DFT-PBEsol run on Al2AsP (space group P-4m2, No. 115) finished: aggregate compressional wave velocity V_P = 6.663 km/s, transverse wave speed c_T in a polycrystalline solid = 3.724 km/s, θ_D from the mean sound velocity = 442.8 K